TaVO5 (P21/m), +6.75% shear strain between [100] and [010] / SCAN (remark: doubtful) / reciprocal of the direction-averaged inverse hole effective mass 2.511 m_e
scandium orthophosphate (I-4) / LDA (remark: doubtful) / reciprocal of the direction-averaged inverse hole effective mass 1.941 m_e
Zr2N2S (P63/mmc), +2.25% shear strain between [1-100] and [11-20] / LDA / reciprocal of the direction-averaged inverse hole effective mass 0.451 m_e / ΔE vs. the undeformed cell 1.488 meV atom⁻¹ / shear stress τ 1.510 GPa
Ag5Ti2F13 (C2/m), +1.5% biaxial strain in the (001) plane / RPBE (remark: doubtful) / reciprocal of the direction-averaged inverse hole effective mass 4.956 m_e